## IrCu₂ in P3̄m1, No. 164
PBEsol results
near-Fermi-level density of states (DOS, window half-width ≈ 0.2 eV): 0.674 states/eV per atom
Fermi-surface average of vF: 4.228 10⁵ m/s

## Sc₂FePt(110) slab in P4/mmm, No. 123, 4.5 Å thick film
r²SCAN+rVV10 results
near-Fermi-level density of states (DOS, window half-width ≈ 0.2 eV): 0.795 states/eV per atom

## Ti₅Pd in P4/mmm, No. 123
BLYP results
near-Fermi-level density of states (DOS, window half-width ≈ 0.2 eV): 1.327 states/eV per atom

## PdAg₂(100) slab in Pnma, No. 62, 11.5 Å thick film
HSE06 results
near-Fermi-level density of states (DOS, window half-width ≈ 0.2 eV): 0.214 states/eV per atom